DFT results

formula & space group & case & theory & remark & result \\
\hline
Sc2Ir3Ga & P-3m1 & substitutional Sn on the Ga site (Sn(Ga)), 1 in 6 & HSE06 hybrid DFT & - & density of states within about 0.4 eV of the Fermi energy 0.263 states/eV per atom \\
Nb3Te4 & P63/m & substitutional Zr on the Nb site (Zr(Nb)), 1 in 12 & r2SCAN meta-GGA & - & a-axis length 10.89 Å; c-axis length 3.688 Å; average nearest-neighbor distance at the 8-coordinate dopant site 3.008 Å; per-atom volume change ΔV/V0 1.818 % \\
NbSn2 & I4/mmm & (0 0 1) surface plane, 18.5 Å film & r2SCAN+D3(BJ)-ATM & - & density of states within about 0.2 eV of the Fermi energy 0.455 states/eV per atom \\
LaRh6Sn4 & P-6m2 & Pb substituting for Sn (9-fold site), 1 in 12 & PET-MAD-S 1.6 (machine-learned potential) & - & energy of substitution 1.3 eV \\
Rh2B & Pnma & (0 1 0) surface plane, 7.5 Å film & r2SCAN+D3(BJ) & - & density of states within about 0.2 eV of the Fermi energy 0.975 states/eV per atom \\
GaAl4PSb4 & Imm2 & (1 0 0) surface plane, 8.5 Å film & WC & - & electron affinity χ 4.0 eV \\
PtAg5 & P-62m & (10-10) surface plane, 4.3 Å film & HSE06 hybrid DFT & doubtful & vacuum work function 4.3 eV \\
TiCo & Pnma & - & r2SCAN meta-GGA & - & average volume per atom 13 Å3/atom \\
MgYAu4Al2 & R-3m & neutral Al vacancy (V(Al)), 32-atom cell & r2SCAN meta-GGA & - & mean outward relaxation of the nearest neighbours around the defect 0.064 Å; maximum displacement of a host atom from its unrelaxed position 0.386 Å \\
indium(I) selenide & P21/m & - & HSE06 hybrid DFT & - & density of states within about 0.4 eV of the Fermi energy 0.212 states/eV per atom \\
MoAl12 & Im-3 & - & r2SCAN+SOC & doubtful & density of states within about 0.4 eV of the Fermi energy 0.298 states/eV per atom \\
Sr3Ag9Zn2 & Immm & substitutional Ca on the Sr site (Ca(Sr)) (16-fold site), 11.1% Ca & r2SCAN meta-GGA & - & a-axis length 4.643 Å; lattice constant b 10.04 Å; c-axis length 13.34 Å; average nearest-neighbor distance at the 16-coordinate dopant site 3.466 Å; per-atom volume change ΔV/V0 -0.449 % \\
ZnInNO & Pmc21 & (0 1 0) surface plane, 11.6 Å film & TM & doubtful: it includes the strain energy of another functional's geometry & surface energy 1.8 J m-2 \\
Zr4AsN2S & P-6m2 & neutral Zr vacancy (site 1 of 2), 32-atom cell & DFT (PBEsol) & - & density of states within about 0.4 eV of the Fermi energy 0.278 states/eV per atom \\
V3B2 & P4/mbm & (1 0 0) surface plane, 11.4 Å film & DFT (PBEsol) & - & surface energy 4.3 J m-2 \\
Nb3Ta2N5 & Cm & - & r2SCAN meta-GGA & - & average volume per atom 11 Å3/atom \\